{"compound": "scheelite-type SrMoO4", "space_group": "I41/a, No. 88", "system": "iridium replacing strontium, substitution level 1/4", "method": "vdW-DF-cx", "calculated highest occupied to lowest unoccupied eigenvalue gap [eV]": 0.283}
{"compound": "TeAs2", "space_group": "P-3m1, No. 164", "system": "neutral missing tellurium atom (6-fold site), cell size N_atoms = 63", "method": "MS-B86bl", "calculated highest occupied to lowest unoccupied eigenvalue gap [eV]": 0.000}
{"compound": "In3Al2AsSb4", "space_group": "C2", "system": "Bi substituting for Sb (site 3 of 4), 1 in 12", "method": "LDA", "calculated highest occupied to lowest unoccupied eigenvalue gap [eV]": 0.080}
{"compound": "Ga4Al4P5As3", "space_group": "Pmm2, No. 25", "system": "neutral phosphorus on the gallium site (site 2 of 4), cell size N_atoms = 32", "method": "r2SCAN", "calculated highest occupied to lowest unoccupied eigenvalue gap [eV]": 0.000}
{"compound": "CaMg6VO8", "space_group": "P4/mmm, No. 123", "system": "neutral vanadium on the magnesium site (site 2 of 3), cell size N_atoms = 32", "method": "PBEsol", "remark": "doubtful: the moment doesn't fit the electron count, so bands are partly filled on this k-mesh", "calculated highest occupied to lowest unoccupied eigenvalue gap [eV]": 0.000}
{"compound": "Al2V2O7", "space_group": "C2/c", "system": "neutral V vacancy, 44-atom cell", "method": "HSE06", "calculated highest occupied to lowest unoccupied eigenvalue gap [eV]": 0.962, "total spin magnetic moment of the cell [Bohr magnetons]": 3, "largest local magnetic moment (spin contribution) [Bohr magnetons]": 0.766}
{"compound": "thortveitite (Sc2Si2O7)", "space_group": "C2/m, No. 12", "system": "palladium replacing scandium, dopant: Pd, 10%", "method": "optB88-vdW", "calculated highest occupied to lowest unoccupied eigenvalue gap [eV]": 0.744}
{"compound": "Sn2Si5CGe6", "space_group": "P1, No. 1", "system": "neutral silicon interstitial, cell size N_atoms = 28", "method": "r2SCAN", "calculated highest occupied to lowest unoccupied eigenvalue gap [eV]": 0.000}
{"compound": "BaLa2RuO6", "space_group": "R-3, No. 148", "method": "HISS", "calculated highest occupied to lowest unoccupied eigenvalue gap [eV]": 3.235, "largest local magnetic moment (spin contribution) [Bohr magnetons]": 1.477}
{"compound": "MgTaIrZn", "space_group": "F-43m, No. 216", "system": "copper replacing iridium, substitution level 1/8", "method": "HSE06", "calculated highest occupied to lowest unoccupied eigenvalue gap [eV]": 0.000}
{"compound": "In8PAs3Sb4", "space_group": "R3m", "method": "MS1", "calculated highest occupied to lowest unoccupied eigenvalue gap [eV]": 0.000}
{"compound": "Ga4Se3S", "space_group": "Pmn21, No. 31", "system": "neutral missing gallium atom (site 4 of 4), cell size N_atoms = 32", "method": "PBEsol+D3(BJ)", "calculated highest occupied to lowest unoccupied eigenvalue gap [eV]": 0.000}
{"compound": "Bi6Sb6O6AsS11", "space_group": "Cmm2", "method": "HSE06+D3(BJ)", "calculated highest occupied to lowest unoccupied eigenvalue gap [eV]": 0.000}
{"compound": "HfSn3S6Se2", "space_group": "Pm, No. 6", "system": "neutral missing selenium atom (site 2 of 2), cell size N_atoms = 24", "method": "HSE06+D3(BJ)", "calculated highest occupied to lowest unoccupied eigenvalue gap [eV]": 0.000}
{"compound": "Ga2AsSb", "space_group": "Pmn21, No. 31", "method": "r2SCAN-L", "calculated highest occupied to lowest unoccupied eigenvalue gap [eV]": 0.189}
{"compound": "In4Ga3P2As5", "space_group": "R3m, No. 160", "system": "neutral missing indium atom (site 3 of 4), cell size N_atoms = 42", "method": "PBEsol", "calculated highest occupied to lowest unoccupied eigenvalue gap [eV]": 0.000}
{"compound": "Ca4ZnSn2", "space_group": "R-3m, No. 166", "system": "neutral missing calcium atom (5-fold site), cell size N_atoms = 28", "method": "r2SCAN+rVV10", "calculated highest occupied to lowest unoccupied eigenvalue gap [eV]": 0.000}
{"compound": "ZnGa2SnN4", "space_group": "Pmm2", "system": "neutral Ga vacancy, 32-atom cell", "method": "HISS", "calculated highest occupied to lowest unoccupied eigenvalue gap [eV]": 1.318, "total spin magnetic moment of the cell [Bohr magnetons]": 3, "largest local magnetic moment (spin contribution) [Bohr magnetons]": 0.705}
{"compound": "GdBiO4", "space_group": "C2/c, No. 15", "system": "antimony replacing bismuth, substitution level 1/4", "method": "HSE06", "calculated highest occupied to lowest unoccupied eigenvalue gap [eV]": 2.566, "total spin magnetic moment of the cell [Bohr magnetons]": 28, "largest local magnetic moment (spin contribution) [Bohr magnetons]": 6.943}
{"compound": "PbBi3Fe3TiO12", "space_group": "P1", "system": "neutral O vacancy (site 6 of 12), 40-atom cell", "method": "PBEsol", "remark": "not the ground state", "calculated highest occupied to lowest unoccupied eigenvalue gap [eV]": 0.000}
{"compound": "SnGe5Si2", "space_group": "Amm2, No. 38", "system": "neutral missing germanium atom (site 2 of 4), cell size N_atoms = 32", "method": "HSE06", "calculated highest occupied to lowest unoccupied eigenvalue gap [eV]": 0.000}
{"compound": "In5AlNP5", "space_group": "P1, No. 1", "system": "carbon replacing nitrogen, substitution level 1/4", "method": "PBEsol+D3", "calculated highest occupied to lowest unoccupied eigenvalue gap [eV]": 0.000}
{"compound": "Ra2IrNiO6", "space_group": "Fm-3m, No. 225", "system": "copper replacing nickel, substitution level 1/4", "method": "r2SCAN", "remark": "doubtful: the moment doesn't fit the electron count, so bands are partly filled on this k-mesh", "calculated highest occupied to lowest unoccupied eigenvalue gap [eV]": 0.000}
{"compound": "MgZnS2", "space_group": "P-4m2, No. 115", "system": "antimony replacing sulfur, substitution level 1/16", "method": "HSE06", "calculated highest occupied to lowest unoccupied eigenvalue gap [eV]": 1.242, "total spin magnetic moment of the cell [Bohr magnetons]": 1, "largest local magnetic moment (spin contribution) [Bohr magnetons]": 0.313}